DFT results

Calculations on an In-on-Ga substitution paired with a B-on-Ga substitution in wurtzite gallium nitride (P6_3mc, hexagonal) (charge 0, C1 symmetry, local vibrational mode: the 7th highest of 7 found about its light atoms, in a phonon gap) with r2SCAN meta-GGA (remark: the defect has a further local mode, which wasn't calculated) yield a fractional contribution of the defect's boron atom to the kinetic energy of the mode of 0.24, a mode kinetic energy fraction on N at 1.69 Å from the defect's B of 0.17, a mode kinetic energy fraction on N at 1.64 Å from the defect's B of 0.14, a mode kinetic energy fraction on N at 1.62 Å from the defect's B of 0.13, a mode kinetic energy fraction on N at 1.68 Å from the defect's B of 0.12 and an angle between the c axis and the displacement of the defect B atom of 12 °.
Calculations on a N-on-O substitution paired with a Mg-on-In substitution in bixbyite indium oxide (charge +1, C1 symmetry, local vibrational mode: the 2nd highest of 2, in a phonon gap) with r2SCAN meta-GGA (remark: may lie within the host's longitudinal optical band) yield a mode kinetic energy fraction on O at 1.38 Å from the defect's N of 0.19, a fractional contribution of the defect's magnesium atom to the kinetic energy of the mode of 0.15, a mode KE fraction on one nearby In of 0.07, a mode kinetic energy fraction on O at 2.01 Å from the defect's Mg of 0.07 and a mode kinetic energy fraction on In at 2.29 Å from the defect's N of 0.04.
Calculations on a Sn-on-In substitution paired with a C-on-P substitution in zinc-blende indium phosphide (F-43m, cubic) (charge 0, C3v symmetry, local vibrational mode: the highest of 2, mainly a stretch of Sn-C) with r2SCAN meta-GGA yield a fractional contribution of the defect's carbon atom to the kinetic energy of the mode of 0.95, a fractional contribution to the mode kinetic energy from a Sn neighbour 2.20 Å away from the C of the defect of 0.03 and a tilt of the defect C atom's oscillation direction away from ⟨111⟩ of 0 °.
Calculations on O on Se's site next to interstitial H in 2H-WSe2 (P63/mmc) (2H polytype, at the measured lattice, charge 0, C3v symmetry, local vibrational mode: the 4th highest of 4, 2-fold degenerate) with r2SCAN meta-GGA yield a fractional contribution of the defect's oxygen atom to the kinetic energy of the mode of 0.77, a fractional contribution of the defect's hydrogen atom to the kinetic energy of the mode of 0.15, a kinetic energy fraction of the mode localized on the larger contributor of the 2 W neighbors at 2.19 Å from the defect O of 0.02 and a lower of the kinetic energy distribution (KED) fractions for the 2 tungsten atoms 2.19 Å from the defect's oxygen of 0.02.
With r2SCAN meta-GGA, we obtain for a Mg-on-Si substitution paired with a F-on-C substitution in 4H-silicon carbide (4H polytype, charge +1, Cs symmetry, local vibrational mode: the only one, mostly of atoms other than the defect's Mg and F) (remark: may depend on the cell's size and k-points; may lie within the host's longitudinal optical band) a kinetic energy fraction of the mode localized on the larger contributor of the 2 C neighbors at 2.05 Å from the defect Mg of 0.22 and a lower of the kinetic energy distribution (KED) fractions for the 2 carbon atoms 2.05 Å from the defect's magnesium of 0.18.
Calculations on interstitial O in cubic Y2O3 (Ia-3) (charge +1, C1 symmetry, local vibrational mode: the only one, mainly a stretch of O-O) with r2SCAN meta-GGA yield a fractional contribution of the defect's oxygen atom to the kinetic energy of the mode of 0.50, a fraction of the mode's kinetic energy on one O atom 1.35 Å from the defect O atom of 0.49 and a tilt of the defect O atom's oscillation direction away from ⟨110⟩ of 11 °.
Calculations on a Si-on-Ge substitution paired with a Si-on-Ge substitution in alpha-quartz germanium dioxide (P3_121, trigonal) (charge 0, C1 symmetry, local vibrational mode: the 6th highest of 16) with r2SCAN meta-GGA (remark: may lie within the host's longitudinal optical band) yield a fraction of the mode's kinetic energy on an O atom 1.63 Å from the defect's Si (largest fraction among 4 such atoms) of 0.20, a fraction of the mode's kinetic energy on an O atom 1.63 Å from the defect's Si (2nd largest fraction among 4 such atoms) of 0.18, a mode kinetic energy fraction on O at 1.62 Å from the defect's Si of 0.14, a fraction of the mode's kinetic energy on the other of the two defect Si atoms of 0.14, a fractional contribution to the mode's kinetic energy from the 3rd largest contributor of 4 oxygen atoms 1.63 Å from the defect's silicon of 0.06 and a kinetic energy distribution (KED) fraction for one of the two Si atoms in the defect of 0.06.
With r2SCAN meta-GGA, we obtain for interstitial H in θ-Al2O3 (C2/m) (charge +1, Cs symmetry, local vibrational mode: the highest of 2, mainly a stretch of O-H) a fractional contribution of the defect's hydrogen atom to the kinetic energy of the mode of 0.94 and a mode kinetic energy fraction on O at 0.97 Å from the defect's H of 0.06.
With r2SCAN meta-GGA, we obtain for B on Ge's site next to interstitial Li in diamond-cubic Ge (Fd-3m) (at the measured lattice, charge 0, C3v symmetry, local vibrational mode: the 4th highest of 4) (remark: may depend on the cell's size and k-points) a 2nd largest fractional contribution to the mode kinetic energy among the 3 Ge neighbours 2.20 Å away from the B of the defect of 0.02, a fraction of the mode's kinetic energy on a Ge atom 2.20 Å from the defect's B atom (3rd largest fraction among 3 such atoms) of 0.02 and a tilt of the defect Li atom's oscillation direction away from ⟨111⟩ of 3 °.